Computed values

Q: What does PBEsol on HSE06 geometries give for a pair made of a Cd atom occupying a Ga lattice site and a Cd atom occupying a Ga lattice site in GaN (charge -1, spin 1/2, about Cs symmetry, nucleus: Ga with 4 N at 1.90 to 1.96 Å, 3.09 Å from the atom with the most spin)?
A: The quadrupole coupling eQVzz/h of ⁶⁹Ga is -9.71 MHz and the net spin on the atom (in its Voronoi cell) is -0.002 electrons.

Q: What does r2SCAN on HSE06 geometries give for a pair made of a Sn atom occupying a Ga lattice site and the O self-interstitial in beta-Ga2O3 (space group C2/m) (charge 0, spin 1/2, on the Ga site with 6 O at a mean 2.00 Å, about C1 symmetry, nucleus: Ga with 6 O at 1.93 to 2.10 Å, 2.77 Å from the atom with the most spin) (remark: this charge is never the stable one)?
A: The quadrupole coupling eQVzz/h of ⁶⁹Ga is 15.0 MHz and the net spin on the atom (in its Voronoi cell) is -0.003 electrons.